Computed values

A vacancy–C defect pair (VN–CSi) in β-Si$_3$N$_4$ (3-fold Si-coordinated N site, mean distance 1.74 Å, total magnetic moment 0 μB for q = -1 and 1 μB for q = -2, metastable configuration for q = -1) was studied in r²SCAN + one-dimensional multiphonon theory with HSE06 coupling (remark: depends on where the coupling is taken; such values missed their lab check badly, and real capture can be far faster), where its electron-capture cross section of the -1 charge state at 300 K, direct multiphonon process equals 3e-20 cm².
The band of the rock of SiH3 bonded to Si (2 modes per cell) at the reacting site after the step Si2H6(g) → Si2H5* + H* (at two neighbouring top atoms (bare Si and bare Si)) on H/Si(111) (H-capped everywhere but the reacting site) (lateral cell size 1.2 nm²) was studied in DFT (PBEsol) (remark: the product may have lower forms), where its harmonic freq. (intensity-weighted avg.) equals 481 cm^-1.
Within a mean-field microkinetic model on rev-vdW-DF2 (worse than guessing on published processes), thermal (non-plasma) ALD of MoSi$_2$ on the Mo/Si-terminated tetragonal MoSi$_2$(110) surface, Mo(PF$_3$)$_6$ first, then SiH$_4$ (doses: 10 Pa for 2 s then 100 Pa for 10 s, with 5 s purges) (remark: this model missed its lab check; no growth of MoSi2; that may be false, as this functional puts deposition too far uphill) is found to have a net Mo deposition per ALD cycle at 100 °C of 0.00 atoms/nm², a net Si deposition per ALD cycle at 100 °C of 0.00 atoms/nm², a net Mo deposition per ALD cycle at 200 °C of 0.00 atoms/nm², a net Si deposition per ALD cycle at 200 °C of 0.00 atoms/nm², a net Mo deposition per ALD cycle at 300 °C of 0.00 atoms/nm² and a net Si deposition per ALD cycle at 300 °C of 0.00 atoms/nm².
Within DFT (r2SCAN), Ga dissolved in HfC (Fm$\bar{3}$m, no. 225) (chemical potentials bounded by the elemental phases or spontaneous vacancy formation, competing compounds not considered) (remark: this method missed its lab check; this route is in doubt) is found to have an activation energy for Hf-vacancy-mediated diffusion at equilibrium under Hf-rich conditions, referenced to the most stable site of 13.80 eV and an activation energy for Hf-vacancy-mediated diffusion at equilibrium under C-rich conditions, referenced to the most stable site of 9.83 eV.